First-principles data

crystal & symmetry & functional & remark & energy of formation [eV per atom] \\
\hline
Sr5Ga2 & No. 15 & PET-OMAD-S (machine-learned potential) & - & -0.23 \\
MgLaNi2Ga2 & No. 164 & HSE06 & doubtful: it includes the strain energy of another functional's geometry & -0.51 \\
MnPdAu4Ni6 & No. 25 & PBEsol & - & 0.10 \\
Sc6AsS5 & C2/m & HSE06 & - & -1.97 \\